Formula  System  Theory  Remark  Free-surface segregation energy from an interstitial site in bulk Cu (negative if bound) (solute at its most stable site on either fracture surface) [eV]
H at the Σ13 (431)[-111] symmetric tilt grain boundary in fcc Cu  one segregated atom for every 0.98 nm² of boundary  r2SCAN  not checked against measurements  -0.79